Calculated properties

NbTa<sub>10</sub>MnCa<sub>8</sub>Tl<sub>4</sub>O<sub>39</sub> (P1, #1) by r²SCAN+U → K<sub>0</sub> 79 GPa
TlZnOF3 (Pmn21) by r²SCAN+rVV10 → K<sub>0</sub> 82 GPa
Bi<sub>6</sub>Te<sub>2</sub>S (P-3m1, #164) by r²SCAN+rVV10 → K<sub>0</sub> 34 GPa
NbCl4 (C2/m) by r²SCAN+rVV10 → K<sub>0</sub> 19 GPa
Mg4ZrN4 (P2/c) by DFT (r2SCAN) → K<sub>0</sub> 123 GPa
RhGa<sub>3</sub>O<sub>6</sub> (P2<sub>1</sub>/m, #11) by DFT (r2SCAN) → K<sub>0</sub> 182 GPa
ZnPt<sub>8</sub> (P-3m1, #164) by DFT (r2SCAN) → K<sub>0</sub> 258 GPa
MnBaP<sub>2</sub>O<sub>7</sub> (P-1, #2) by r²SCAN+U → K<sub>0</sub> 60 GPa
AlCo<sub>3</sub>Si<sub>5</sub> (C2/c, #15) by DFT (r2SCAN) → K<sub>0</sub> 181 GPa
Bi<sub>17</sub>GdSb<sub>6</sub>Se<sub>36</sub> (Pm, #6) by r²SCAN+rVV10 → K<sub>0</sub> 33 GPa
Al<sub>2</sub>MgSb<sub>4</sub>I<sub>8</sub> (P-3m1, #164) by r²SCAN+rVV10 → K<sub>0</sub> 18 GPa
CsB<sub>4</sub>O<sub>6</sub> (P-3, #147) by DFT (r2SCAN) → K<sub>0</sub> 29 GPa
InMn<sub>2</sub>N (I4/mmm, #139) by DFT (r2SCAN) → K<sub>0</sub> 84 GPa
Nb<sub>11</sub>MnAs<sub>2</sub>Te<sub>14</sub> (Pm, #6) by DFT (r2SCAN) → K<sub>0</sub> 56 GPa
Ge<sub>2</sub>MoN<sub>4</sub> (R3m, #160) by DFT (r2SCAN) → K<sub>0</sub> 92 GPa
Ta<sub>9</sub>CsTe<sub>16</sub> (P-3m1, #164) by r²SCAN+rVV10 → K<sub>0</sub> 32 GPa
MgZnAl4O8 (R-3m) by DFT (r2SCAN) → K<sub>0</sub> 207 GPa
Zr8O3N9 (R-3) by DFT (r2SCAN) → K<sub>0</sub> 212 GPa
SrCa3P2I2 (R-3m) by DFT (r2SCAN) → K<sub>0</sub> 34 GPa
Au<sub>2</sub>Mn<sub>3</sub>MgTe<sub>12</sub> (P2/m, #10) by DFT (r2SCAN) → K<sub>0</sub> 31 GPa
SnCdLi<sub>2</sub>Te<sub>4</sub> (Pmn2<sub>1</sub>, #31) by r²SCAN+rVV10 → K<sub>0</sub> 27 GPa
Nb<sub>3</sub>C<sub>2</sub>As (P6<sub>3</sub>/mmc, #194) by DFT (r2SCAN) → K<sub>0</sub> 223 GPa
BiKTe<sub>2</sub> (R-3m, #166) by DFT (r2SCAN) → K<sub>0</sub> 28 GPa
Mo<sub>2</sub>CuCsO<sub>8</sub> (P-3, #147) by r²SCAN+U → K<sub>0</sub> 19 GPa
HgMgSi<sub>2</sub>P<sub>4</sub> (I-4, #82) by r²SCAN+rVV10 → K<sub>0</sub> 84 GPa
BiAlB<sub>2</sub>O<sub>6</sub> (R-3, #148) by DFT (r2SCAN) → K<sub>0</sub> 172 GPa
orthorhombic ScCsF4 (Pmmn, no. 59) by DFT (r2SCAN) → K<sub>0</sub> 33 GPa
Nb<sub>2</sub>Zr<sub>2</sub>Ba<sub>2</sub>RbCsO<sub>12</sub> (P-4m2, #115) by DFT (r2SCAN) → K<sub>0</sub> 149 GPa
Na<sub>2</sub>Rb (Fd-3m, #227) by DFT (r2SCAN) → K<sub>0</sub> 5 GPa
Ba<sub>7</sub>Cs<sub>3</sub>N (P4/mbm, #127) by DFT-PBEsol → K<sub>0</sub> 5 GPa
LiSn<sub>2</sub>O<sub>6</sub>H<sub>3</sub> (Cm, #8) by r²SCAN+rVV10 → K<sub>0</sub> 85 GPa
SnPt<sub>5</sub>CsTe<sub>2</sub> (Cmmm, #65) by DFT-PBEsol → K<sub>0</sub> 48 GPa